First-principles data

Task: estimate the SCAN result for V2WSi3Ge3 (C2) (remark: doubtful: it includes the strain energy of another functional's geometry).
Answer: formation energy referenced to the C222 phases of V2WSi6 and V2WGe6 32.00 meV atom⁻¹

Task: estimate the vdW-DF3-opt1 result for V2WSi5Ge (C2, no. 5) (remark: doubtful: it includes the strain energy of another functional's geometry).
Answer: formation energy referenced to the C222 phases of V2WSi6 and V2WGe6 17.77 meV atom⁻¹